{"formula": "MgZnO2", "sg": "Cm", "case": "N substituting for O (site 1 of 8), 1 in 16", "xc": "r2SCAN", "remark": "doubtful: it includes the strain energy of another functional's geometry", "substitutional energy [eV]": 5.67}
{"formula": "Mg4SeTe3", "sg": "Cm", "case": "neutral Se vacancy, 32-atom cell", "xc": "PBE", "avg. 1NN radial relaxation around the defect (+ outward, − inward) [Å]": -0.082, "largest atomic shift in the host crystal [Å]": 0.892}
{"formula": "AgCl2Li", "sg": "C2/m, #12", "case": "Na_Li center, 1 in every 8 substituted", "xc": "PBE0@PBE", "calculated largest eigenvalue gap in the neighborhood of the Fermi level [eV]": 4.289, "calculated energy gap between occupied and unoccupied states [eV]": 4.289}
{"formula": "In3GaSe2S2", "sg": "P3m1", "case": "Ge substituting for In (next to 1 Ga and 3 S), 8.33% Ge", "xc": "PBE+D3(BJ)", "a-axis lattice constant [Å]": 3.883, "unit-cell edge length c [Å]": 16.19, "mean dopant-site bond length (CN = 4) [Å]": 2.478, "ΔV/V (per-atom volumes) [%]": -0.247}
{"formula": "Si4VW", "sg": "Cmmm, #65", "xc": "r²SCAN+rVV10", "D(E) averaged from about 0.2 eV below to about 0.2 eV above EF [states/eV per atom]": 0.305}
{"formula": "Ge2Si3", "sg": "C2/m, #12", "case": "Sb_Ge center (next to 4 Ge), 1 in every 12 substituted", "xc": "PBE+rVV10L", "remark": "doubtful: it includes the strain energy of another functional's geometry", "substitutional energy [eV]": 0.98}
{"formula": "WMo2S3Se3", "sg": "Cm", "xc": "PET-OMAD-S+D3(BJ) (machine-learned potential)", "B0 [GPa]": 73}
{"formula": "MnFeTe2", "sg": "P-3m1", "case": "(10-10) surface, 14.4 Å film", "xc": "PBE", "work function [eV]": 4.64}
{"formula": "rock-salt TaC", "sg": "Fm-3m", "case": "neutral C vacancy, 32-atom cell, Ta-rich", "xc": "PBE", "formation enthalpy [eV]": -0.66}
{"formula": "Si3Sn", "sg": "P3m1, #156", "case": "(11-20) slab, H-capped slab of thickness 8.0 Å", "xc": "HSE06", "IP [eV]": 5.14}
{"formula": "W5Mo2", "sg": "Fmmm", "xc": "r2SCAN", "a-axis lattice constant [Å]": 3.161, "lattice parameter b [Å]": 4.479, "unit-cell edge length c [Å]": 31.32, "D_calc [g/cm3]": 16.65, "mean nearest-neighbour distance [Å]": 2.736, "shortest nearest-neighbor distance [Å]": 2.730}
{"formula": "β-N4Si3", "sg": "P63/m, #176", "case": "(0001) slab, slab thickness = 4.4 Å", "xc": "WC", "remark": "doubtful: it includes the strain energy of another functional's geometry", "surface formation energy [J/m2]": 3.00, "experiment": "N4Si3 (phase not stated): mean surface energy 1.8 J/m² (clean powder surface)"}